Formula  Space group  Case  Theory  Result
CuZn7Ge8O23F  Pm  no spin  r²SCANh  volume 9 Å³/atom
rhombohedral Ti6Pt7Ge7  R3  -  r2SCAN  energy of formation -0.8 eV/atom
monoclinic Sr23Zr4GeO32  Cm  -  PBE0  volume 17 Å³/atom
orthorhombic SrLaSbS4  Pnma  -  HSE06  computed least direct gap 2.15 eV; computed band gap with spin-orbit coupling 1.99 eV
rhombohedral Ba4CuZn3Si19  R3c  -  r2SCAN  density 3.93 g/cm³; energy above competing phases 28 meV/atom; cohesive energy 4.13 eV/atom; states at Fermi level 0.31 per eV per atom
orthorhombic ZnAl2GeAs4(100)  Cmc2_1  -  r2SCAN  surface energy 0.6 J/m2
KY3Te4  R-3m  -  r²SCAN+rVV10  density 5.34 g/cm³; energy above competing phases 18 meV/atom; cohesive energy 4.60 eV/atom; states at Fermi level 0.42 per eV per atom
monoclinic Pd7Al13  Cm  -  r2SCAN  density 5.65 g/cm³; energy above competing phases 12 meV/atom; cohesive energy 4.47 eV/atom; states at Fermi level 0.21 per eV per atom
tetragonal ZrSe  P4/nmm  -  r2SCAN  volume 21 Å³/atom
trigonal Ir3Be2Si  P-3m1  -  r2SCAN  volume 11 Å³/atom
monoclinic AuInO2  C2/m  -  r2SCAN  net moment 0.0 μB/atom
AlWO4  P-421m  -  r²SCAN+U  bulk modulus 260 GPa